Computed values

Pt₇Ge (Fm3̄m, no. 225), uniaxial strain ∥ [110]: -2%
functional: PET-OMat-S (machine-learned potential)
energy relative to the unstrained cell: 2.656 meV/atom
uniaxial stress, positive in tension: -3.092 GPa

ordered In₀.₈Ga₀.₂N (I4/m, no. 87), uniaxial strain ∥ [100]: +0.8%
functional: DFT-PBEsol
energy relative to the unstrained cell: 0.509 meV/atom
uniaxial stress, positive in tension: 1.785 GPa

TiSeS₄ (P2/m, no. 10), under biaxial strain of -3.6% in the (100) plane
functional: DFT (LDA)
remark: doubtful: it relaxed to a cell whose proportions differ from the given one's by over 8%
energy relative to the unstrained cell: 27.75 meV/atom
mean in-plane stress, positive in tension: -6.918 GPa

Ti₅Co₄Al (P4/mmm, no. 123), under biaxial strain of -2% in the (110) plane
functional: EAM (force field)
remark: doubtful: it relaxed to a cell whose proportions differ from the given one's by over 8%
energy relative to the unstrained cell: 6.684 meV/atom
mean in-plane stress, positive in tension: -3.758 GPa

Cd5Hg2STe6 (Cm), +2.4% biaxial strain in the (001) plane, other dimensions held
functional: DFT-r2SCAN
remark: doubtful: two programs disagree under PBEsol
energy relative to the unstrained cell: 10.09 meV/atom

Ba₂CdS₃ (Pnma, no. 62), shear strain of +5.4% between the [100] and [001] directions
functional: DFT-PBEsol
energy relative to the unstrained cell: 6.269 meV/atom
shear stress: 1.347 GPa

zinc blende indium nitride, shear strain of +2.25% between the [110] and [001] directions
functional: MS-PBEl
energy relative to the unstrained cell: 1.711 meV/atom
shear stress: 1.570 GPa

Ti2W10Al3Cu (Fmm2), +4.5% biaxial strain in the (001) plane, other dimensions held
functional: EAM (force field)
energy relative to the unstrained cell: 118.6 meV/atom
mean in-plane stress, positive in tension: 23.56 GPa

Sn3Ge12Pb (P3m1), +1% uniaxial strain along [11-20], other dimensions held
functional: DFT-r2SCAN
energy relative to the unstrained cell: 0.652 meV/atom
uniaxial stress, positive in tension: 1.036 GPa

USn₃ (P4/mmm, no. 123), under biaxial strain of +1.5% in the (110) plane
functional: SevenNet-0 (machine-learned potential)
energy relative to the unstrained cell: 3.079 meV/atom
mean in-plane stress, positive in tension: 1.342 GPa

ordered Zr₀.₇₅Ti₀.₂₅Se₂ (Cmmm, no. 65), uniaxial strain ∥ [010]: +1.5%
functional: GFN1-xTB (tight binding)
energy relative to the unstrained cell: 1.891 meV/atom
uniaxial stress, positive in tension: 1.675 GPa

IrCo₅Ni (Cmmm, no. 65), +3% equibiaxial strain in (100), other strain components zero
functional: MACE-MPA-0 (machine-learned potential)
energy relative to the unstrained cell: 28.04 meV/atom
mean in-plane stress, positive in tension: 11.84 GPa

LaHgSbS (R-3m), -3.6% biaxial strain in the (0001) plane, other dimensions held
functional: DFT-r2SCAN
energy relative to the unstrained cell: 35.69 meV/atom
mean in-plane stress, positive in tension: -5.815 GPa

MgCd2Zn2O5 (P1), -3% biaxial strain in the (001) plane, other dimensions held
functional: SevenNet-0 (machine-learned potential)
energy relative to the unstrained cell: 19.93 meV/atom
mean in-plane stress, positive in tension: -8.051 GPa

rock salt yttrium nitride, shear strain of +3.38% between the [001] and [110] directions
functional: DFT-PBEsol
energy relative to the unstrained cell: 6.447 meV/atom
shear stress: 4.253 GPa

Ti₂Cu₃ (I4/mmm, no. 139), under biaxial strain of -1% in the (001) plane
functional: DFT-r2SCAN
remark: doubtful
energy relative to the unstrained cell: 1.120 meV/atom
mean in-plane stress, positive in tension: -1.442 GPa

Pb₄SSe₂Te (F222, no. 22), under biaxial strain of +3% in the (110) plane
functional: DFT-r2SCAN
energy relative to the unstrained cell: 14.82 meV/atom
mean in-plane stress, positive in tension: 2.521 GPa

scheelite strontium tungstate (I4₁/a, no. 88), ε = +3% along [110], all other strain components zero
functional: optB88-vdW
energy relative to the unstrained cell: 5.347 meV/atom
uniaxial stress, positive in tension: 3.605 GPa

Na4HgP2 (R-3m), +1.5% uniaxial strain along [0001]
functional: PET-OMat-S+D3(BJ) (machine-learned potential)
energy relative to the unstrained cell: 1.207 meV/atom
uniaxial stress, positive in tension: 1.010 GPa

InSH (Pm, no. 6), uniaxial strain ∥ [001]: +2%
functional: PET-MAD-S 1.6+D3(BJ) (machine-learned potential)
remark: doubtful
energy relative to the unstrained cell: 1.321 meV/atom
uniaxial stress, positive in tension: 0.996 GPa

Sn₃SeTe₂ (I4/mmm, no. 139), ε = +1.5% along [001], all other strain components zero
functional: MS-B86bl
energy relative to the unstrained cell: 2.491 meV/atom
uniaxial stress, positive in tension: 1.704 GPa

ScAg₃As₂O₈ (C2/m, no. 12), +2.4% equibiaxial strain in (100), other strain components zero
functional: DFT-PBEsol
energy relative to the unstrained cell: 8.285 meV/atom
mean in-plane stress, positive in tension: 4.314 GPa

zirconium trisulfide (P2₁/m, no. 11), shear strain of +6.75% between the [001] and [010] directions
functional: rev-vdW-DF2
energy relative to the unstrained cell: 5.709 meV/atom
shear stress: 1.223 GPa

Y₂Co₄Si₃P (P4mm, no. 99), uniaxial strain ∥ [110]: -1%
functional: PET-OMat-S (machine-learned potential)
energy relative to the unstrained cell: 0.994 meV/atom
uniaxial stress, positive in tension: -2.291 GPa